DFT results

trigonal CaMgPt2Al2 in #164, aluminum-site zinc, on 1 of 12 sublattice sites | WC (remark: doubtful: it includes the strain energy of another functional's geometry) | substitution energy: 0.60 eV
orthorhombic NiBi3 in #62, (010) face, slab thickness = 4.1 Å | DFT (r2SCAN) (remark: doubtful: the k-mesh, or the interpolation on it, may be too coarse) | work function: 4.06 eV
orthorhombic ordered Mg0.5Hg0.5Se in #31 | DFT (r2SCAN) | lattice constant a: 4.301 Å | lattice constant b: 8.535 Å | lattice constant c: 6.065 Å
tetragonal Hf3RhCo2 in #123, cobalt-site iron, on 1 of 8 sublattice sites | AM05 (remark: doubtful) | net spin moment of the cell: 3.457 μB | largest spin moment on one atom: 0.748 μB